Calculated properties

1. La6Si2Sb [Immm]: DFT-r2SCAN shortest Si–Si distance 2.41 Å, La–Si nearest-neighbor distance 3.09 Å, La–Sb nearest-neighbor distance 3.36 Å
2. TiYBO5 [C2/c]: DFT-r2SCAN yttrium 4d occupation number per atom 1.1, mean energy of the filled yttrium 4d states measured from the valence band edge -2.66 eV, titanium 3d occupation number per atom 1.9, mean energy of the filled titanium 3d states measured from the valence band edge -3.25 eV, boron 2p occupation number per atom 1.0, mean energy of the filled boron 2p states measured from the valence band edge -4.64 eV